Computed values

Si vacancy near the SiO2/relaxed Si0.25Ge0.75(001) interface, 2.4 Å from interface 1 on the Si0.25Ge0.75 side, at a site with 2 Ge and 2 Si nearest neighbours | HSE (remark: one site in one model; the defect moves or rebonds away from this site; its rebonding leaves an atom further out short of a bond) | net spin moment (charge state -3): 1 μB | shortest distance across the vacancy, Si-Ge (charge state -3): 2.41 Å | largest Hirshfeld spin of one atom, on Si (charge state -3): 0.31 μB
the reaction HCOOH* → HCO* + OH* on Ru(0001) precovered with 2.5 acac per nm², 1.59 nm² cell, acac: acetylacetonate | rev-vdW-DF2 (remark: this method missed its lab check on clean surfaces' barriers; any barrier to entering the layer is left out) | energy of the transition state relative to the gas-phase reactant: -0.54 eV
cubic molybdenum silicide Mo3Si in Pm-3n, cubic, Cr3Si-type, uniaxial tension along [110], other stress components relaxed | GGA-PBEsol (remark: not checked against measurements; in r2SCAN an instability sets in before the peak) | engineering tensile strain at the peak stress: 25 %
a-SiO2 (4.1 OH/nm²), band of the Si-O stretch of OH bonded to Si (the lower in wavenumber of 2 such; one mode per cell) at the reacting site before the step O-H* + O-Hf(NEtMe)3* → (O)2Hf(NEtMe)2* + HNEtMe (earlier: Hf(NEtMe)4 binds at O-H and loses NEtMe as HNEtMe), lateral cell size 1.5 nm² | GGA-PBEsol (remark: one small patch, and a learned potential made the glass) | mean length of the stretching bonds: 1.642 Å
amorphous InGaZnO_x (In/Ga/Zn molar ratio 1/4/1), In atom (bonded to 4 O at 2.04 to 2.14 Å), defect-free, melt-quenched sample 8 | LAK on r²SCAN geometries (remark: such values missed their lab check, which had only other elements; a learned potential made the glass) | quadrupole coupling C_Q of ¹¹⁵In: -207 MHz
reaction 1/3 [CuCl]3(g) + 1/2 H2O(g) → Cu(s) + 1/4 O2(g) + HCl(g) | rev-vdW-DF2 (remark: this method missed its lab check, putting depositions too far uphill) | electronic reaction energy: 0.98 eV | reaction free energy with each gas at 1 bar (200 °C): 0.70 eV | reaction free energy with each gas at 1 bar (300 °C): 0.66 eV | reaction free energy with each gas at 1 bar (400 °C): 0.62 eV
the aqueous cleavage of the Ge-O bond of Ge(GeH3)2(OH)-OGeH3 (a cluster model of germanium's native oxide) by water, 3 further explicit waters, in pure water, direct path with no adduct | r²SCAN-D4/SMD//B3LYP-D4 (remark: this method missed its lab check) | Gibbs energy of the reactant complex relative to the separated reactants (25 °C): 5.4 kJ/mol | Gibbs energy of the transition state relative to the separated reactants (Ge-O forms, Ge-O breaks and 2 H transfers, 25 °C): 80.0 kJ/mol | Gibbs energy of the product complex relative to the separated reactants (25 °C): 13.2 kJ/mol
interstitial Au in amorphous Si3N4, εF = Eg/2, referenced to the VBM | r²SCAN (remark: not checked against measurements; a learned potential made the glass; no lower charge was tried; the guest binds to a flaw of the glass in some cells) | most stable charge state: -1 e
HfSiO4 in I41/amd, Y on Hf's site next to Y on Hf's site, charge 0, spin 1, about C2h symmetry, nucleus: O with 1 Si at 1.61 Å, 1 Y at 2.20 Å and 1 Hf at 2.23 Å, 2.91 Å from the atom with the most spin, mean of 4 alike | HSE | isotropic ¹⁷O hyperfine coupling a: -2.87 MHz | axial ¹⁷O hyperfine coupling b (A∥ = a + 2b): -3.04 MHz | net spin on the atom (in its Voronoi cell): 0.035 electrons | net s spin on the atom (in its PAW sphere): 0.001 electrons | net p spin on the atom (in its PAW sphere): 0.033 electrons
cubic beryllium telluride BeTe in F-43m, cubic, brittle cleavage parallel to the (111) crystallographic plane, interlayer spacing 2.45 Å at the cut, Be termination on one face and Te on the other | PBEsol on rescaled r²SCAN geometries (remark: not checked against measurements; may depend on the slab's thickness) | relaxed work of separation (both faces together, in the 1×1 cell): 2.38 J/m² | rigid work of separation (both faces together, unrelaxed): 2.57 J/m²
previously adsorbate-free (110) face of rutile-structure SnO2 in which 2 fluorine atoms take the place of each of 7.0 oxygen atoms per nm², reaction O(surface) + 2 HF(g) → 2 F(surface) + H2O(g), lateral cell area of 1.29 nm² | RPBE//r²SCAN+rVV10 (remark: not checked against measurements; a rebuilt layer, which a real surface needn't reach; sensitive to the slab's thickness) | mean reaction energy (from zero up to this coverage): -0.90 eV | mean reaction energy (from 4.7 per nm² up to this coverage): -0.34 eV
amorphous Ga-Zn-O with Ga:Zn = 1:2, Zn atom (bonded to 4 O; 2.99 Å from the defect) at an O vacancy holding two H (charge 0; as two H on metals; the missing O was bonded to 1 Ga and 3 Zn; nearest metals Ga at 1.8 Å, Zn at 2.1 Å, Zn at 2.2 Å, Zn at 3.1 Å and Zn at 3.2 Å) | LAK on r²SCAN geometries (remark: such values missed their lab check; a learned potential made the glass; includes a lasting rearrangement of the glass) | quadrupole coupling C_Q of ⁶⁷Zn: 28.7 MHz
monoclinic ZrO2 in P2_1/c, monoclinic, Ge-Y pair (Ge_Zr–Y_Zr), in the q = -1 charge state | r²SCAN | Bader charge of O (mean over 2 atoms 3.1 Å from the defect's centre): -1.33 e | Bader charge of Zr (one atom 3.1 Å from the defect's centre): 2.66 e | Bader charge of O (mean over 2 atoms 3.4 Å from the defect's centre): -1.31 e | Bader charge of O (mean over 2 atoms 3.9 Å from the defect's centre): -1.35 e | Bader charge of O (one atom 4.2 Å from the defect's centre): -1.37 e | Bader charge of Zr (one atom 4.7 Å from the defect's centre): 2.66 e
the aqueous cleavage of the Hf-O bond of HfF3-OHf(OH)3 (a cluster model of HfO2) by F⁻, 3 further explicit waters, etchant at 1 mol/L, an alternative to the lowest path found, a path on which the metal first binds the new group | LC-ωPBE-D3(BJ)/SMD//B3LYP-D4 (remark: this method missed its lab check; the metal has fewer neighbors than in many solids, so may react far more easily than its film; the metal may hold too few waters; ωB97M-V's barriers on metals are below measured ones; forms with a further bridge, which can be much lower, were left out) | Gibbs energy barrier at 25 °C (largest rise from the reactants or any minimum reached first): 72.7 kJ/mol
the aqueous cleavage of the Ge-Ge bond of GeH2(OH)-GeH3 (a cluster model of germanium) by HF with H3O⁺, 3 further explicit waters, etchant at 1 mol/L, its parts already together, direct path with no adduct | ωB97M-V/SMD//B3LYP-D4 (remark: this method missed its lab check; ωB97M-V's barriers for Ge and SiGe are far above those from measured etch rates) | gas-phase electronic part of the Gibbs energy barrier at 25 °C: 140.0 kJ/mol | continuum solvation part of the Gibbs energy barrier at 25 °C: -47.0 kJ/mol | zero-point part of the Gibbs energy barrier at 25 °C: 8.4 kJ/mol | thermal enthalpy part of the Gibbs energy barrier at 25 °C: 0.2 kJ/mol | entropic (-TΔS) part of the Gibbs energy barrier at 25 °C: 52.3 kJ/mol
amorphous In-Ga oxide (In:Ga = 1:5), In atom (bonded to 5 O; 3.21 Å from the defect) at an O vacancy with one H 2.2 Å away (charge -1; as H on metal; the missing O was bonded to 3 Ga; the metals nearest to the vacant site are Ga at 1.5 Å, Ga at 1.6 Å, Ga at 2.2 Å, In at 3.2 Å and Ga at 3.4 Å) | HSE06 on r²SCAN geometries (remark: such values missed their lab check, which had only other elements; a learned potential made the glass; metals trap two of the electrons, and in HSE06 such forms are almost never as stable as charge +1; the sign means little, as η is near 1) | quadrupole coupling C_Q of ¹¹⁵In: -284 MHz
amorphous InGaZnO_x (In/Ga/Zn molar ratio 3/1/1), O atom (neighbours Ga at 1.86 Å (which has 4 O), Zn at 1.92 Å (4 O), In at 2.09 Å (6 O); 2.47 Å from the defect) at an O vacancy holding two H (charge 0; as two H on metals; the missing O was bonded to 1 In and 2 Ga; nearest metals Ga at 2.0 Å, Ga at 2.2 Å, In at 2.7 Å, In at 3.4 Å and In at 3.6 Å) | LAK ΔSCF on r²SCAN geometries (remark: not checked against measurements; a learned potential made the glass) | core-level O 1s binding-energy shift (relative to its element's mean in the defect-free film): -0.24 eV
ordered Hf0.5Zr0.5O2 in Pc, monoclinic, Cr atom occupying a Hf lattice site, polar orthorhombic phase, Hf and Zr in alternate (001) planes, charge +1, spin 1/2, about C1 symmetry, nucleus: Zr with 7 O at 2.03 to 2.30 Å, 3.33 Å from the atom with the most spin | PBEsol on HSE06 geometries (remark: not checked against measurements; may be spin-contaminated) | quadrupole coupling eQVzz/h of ⁹¹Zr: -31.3 MHz
HfF3 + GeH3F abstraction channel of the gas-phase HfF4 + GeH3 reaction | transition-state theory with Eckart tunneling on PW6B95-D3(BJ)//ωB97X-D3(BJ) (remark: not checked against measurements; strong spin-orbit coupling is left out) | log10 of the rate constant in cm³ molecule⁻¹ s⁻¹ (100 °C, high-pressure limit): -26.5 | log10 of the rate constant in cm³ molecule⁻¹ s⁻¹ (200 °C, high-pressure limit): -23.0 | log10 of the rate constant in cm³ molecule⁻¹ s⁻¹ (300 °C, high-pressure limit): -21.0 | log10 of the rate constant in cm³ molecule⁻¹ s⁻¹ (400 °C, high-pressure limit): -19.7
bare Rh(111), C atom (in CO; bonded to O, and to 3 Rh of the surface; one of 2 alike) of the adsorbed product of the step Co(C5H5)(CO)* → Co(C5H5)* + CO* (earlier: CoCp(CO)2 dissociates at its bond to CO), coverage 1.01 per nm² | RPBE ΔSCF on r²SCAN+rVV10 geometries (remark: not checked against measurements; may be in another magnetic state; the product may have lower forms) | core-level C 1s binding-energy shift (relative to C bonded to O and Co in gaseous CoCp(CO)2, after adding the adsorbate-free surface's work function): -2.35 eV
amorphous InGaZnO_x (In/Ga/Zn molar ratio 2/1/2), O atom (bonded to 2 Ga and 2 Zn; 3.02 Å from the defect) at interstitial H (charge +1; as a hydroxyl; nearest metals Ga at 2.4 Å, Zn at 2.4 Å, Ga at 2.9 Å, Zn at 3.0 Å and In at 3.3 Å) | HSE06 on r²SCAN geometries (remark: such values missed their lab check; a learned potential made the glass) | quadrupole coupling C_Q of ¹⁷O: -3.89 MHz
wurtzite BeO, F-vacancy pair (F_O–V_O), lowest formation energy configuration for each q | r²SCAN (remark: its two charges lie on unlike sites or axes; not checked against measurements) | transition level above valence band (+1/0): 6.28 eV | pressure coefficient of the transition level's height above the valence band (+1/0): 10 meV/GPa | pressure coefficient of the transition level's depth below the conduction band (+1/0): 40 meV/GPa
wurtzite GaN in P6_3mc, hexagonal, B-Be pair (B_Ga–Be_i), charge +2, Cs symmetry, local vibrational mode: the 12th highest of 13, shared by the defect's Be and B, in a phonon gap | r²SCAN (remark: its lab check passed, but had no case like this) | harmonic wavenumber: 370 cm-1 | harmonic wavenumber (¹⁰B in place of ¹¹B at the defect's B): 373 cm-1
bond-breaking step CH3CH2I* → C2H5* + iodine adatom on molybdenum (110) with a preadsorbed (CH3)3CN density of 2.9 nm⁻², simulation cell of 1.75 nm² in the surface plane | rev-vdW-DF2 (remark: not checked against measurements) | reaction energy (each species adsorbed separately): -2.04 eV
Ni at the Ir/TaN coincidence phase boundary, (111) plane of Ir against the Ta-terminated (0001) plane of WC-type TaN, interfacial solute density of one atom per 1.02 nm², 16:13 surface cells in coincidence at 13.9°, TaN side strained by 2.7% and 2.7% | RPBE (remark: the same calculation in r2SCAN missed its lab check; an idealized interface, with no sites tried inside the TaN; the conductor would break within itself first) | Rice-Wang change in the work of separation per solute atom (negative if embrittling) (solute on the Ir fracture surface): 0.08 eV
α-quartz GeO2 in P3121, Al on Ge's site next to F on O's site, in its lowest form at each charge | DD-r²SCAN (remark: not checked against measurements) | lowest principal value of the elastic dipole (positive if it expands the crystal) (charge 0): -0.7 eV | middle principal value of the elastic dipole (positive if it expands the crystal) (charge 0): 0.7 eV | highest principal value of the elastic dipole (positive if it expands the crystal) (charge 0): 3.1 eV
cubic nickel silicide NiSi2 in Fm-3m, cubic, random distribution of W on the Ni sublattice, Ni-site fraction 36%, overall site fraction 12.1/100 | GGA-PBEsol (remark: many defects may have changed form on relaxing; a cell changed shape, which a film might not allow; not fully relaxed) | root-mean-square displacement of the atoms from their lattice sites: 0.36 Å | largest principal strain against the perfect crystal at equal volume (in any cell, uncertain by up to 2 points): 4.0 %
hexagonal La2O3 in P-3m1, trigonal, Cu atom occupying a La lattice site, charge +1, spin 1/2, about C1 symmetry, nucleus: O with 5 La at 2.68 to 2.81 Å and 2 O at 2.92 to 2.98 Å, with the most spin | r²SCAN on HSE06 geometries (remark: a lower, rearranged state exists; in a test radical the isotropic part was over 25% off the all-electron value) | isotropic ¹⁷O hyperfine coupling a: -86.1 MHz | axial ¹⁷O hyperfine coupling b (A∥ = a + 2b): -115 MHz
bare GaAs(110), Ga atom (bonded to 3 C, and to As of the surface) of intact adsorbed GaMe3, coverage 0.74 per nm² | r²SCAN on r²SCAN+rVV10 geometries (remark: at best metastable, as a reacted form is lower) | Bader charge of Ga (ground state): 1.21 e | Bader charge of Ga (with the core hole, counting its charge): 1.39 e | adsorbate's gain of Bader electrons with the core hole (which overstates the charge transfer): 0.38
gas-phase abstraction Mo((CH3)3CN)2(N(CH3)2)2 + CH3 → Mo(CH3C(CH2)(CH3)N)((CH3)3CN)(N(CH3)2)2 + CH4 | ωB97X-D3(BJ) | C-H distance (reacting bond in the first reactant): 1.10 Å | C-H Mayer bond order (reacting bond in the first reactant): 0.97 | Hirshfeld charge on the Mo in the first reactant: 0.76 e | Hirshfeld charge on the C at the reaction site in the first reactant: -0.12 e
otherwise H-terminated Si(001)-(2×1), reaction GeCl3* + H* → GeCl2* + HCl(g) (elimination from an adsorbed fragment; the group's Cl leaves with the other site's H) at neighbouring atoms of two dimers in one row (Ge-GeCl3 and Ge-H), periodic cell with a 2.36 nm² cross section | r²SCAN+rVV10 (remark: not checked against measurements; the path's product lies well above the lowest) | reverse barrier (from the adsorbed products): 0.07 eV
diamond cubic Si, Ga-Mn pair (Ga_Si–Mn_i), charge 0, spin 2, about Cs symmetry, nucleus: Ga with 4 Si at 2.34 to 2.47 Å and 1 Mn at 2.49 Å, part of the defect, 2.49 Å from the atom with the most spin | DD-PBE0 on HSE06 geometries | net spin on the atom (in its Voronoi cell): 0.059 electrons